Calculated properties

Q: What does r²SCAN give for V_O near the interface of m-HfO2 (001) over amorphous SiO2 (2.5 Å into the monoclinic HfO2 from interface 1, at a site bonded to 4 Hf) (remark: one site in one model; a metastable level in HSE06; the same calculation in HSE06 missed its lab check)?
A: The +2/+1 transition energy with respect to the valence-band top of monoclinic HfO2 is 2.81 eV and the +1/0 transition energy with respect to the valence-band top of monoclinic HfO2 is 2.75 eV.